{"formula": "interstitial Ag atom in the vicinity of the a-Al2O3/a-InGa3Zn2O8 interface", "case": "d = 1.5 Å into a-InGa3Zn2O8 (interface 2), coordination 4 O for charge +3 and 3 O + 1 Zn for charge +1", "xc": "HSE06 hybrid DFT", "remark": "one site in one model; shallow levels aren't counted; includes a wider rearrangement of the stack; the defect moves or rebonds away from this site", "lowest-formation-energy charge state with the Fermi level at the valence band edge of amorphous InGa3Zn2O8 [e]": 3, "q at EF = E_CBM of amorphous InGa3Zn2O8 [e]": 1}